{"formula": "LiMgHg2", "sg": "P4/mmm", "xc": "r2SCAN", "total magnetic moment per atom [μB/atom]": 0.00}
{"formula": "Be3Ti2N4", "sg": "P-6m2", "xc": "r2SCAN+rVV10", "total magnetic moment per atom [μB/atom]": 0.00}
{"formula": "BaPdH3", "sg": "Cmcm", "xc": "r2SCAN", "total magnetic moment per atom [μB/atom]": 0.00}
{"formula": "HgTe2O5", "sg": "P-1", "xc": "r2SCAN+rVV10", "total magnetic moment per atom [μB/atom]": 0.00}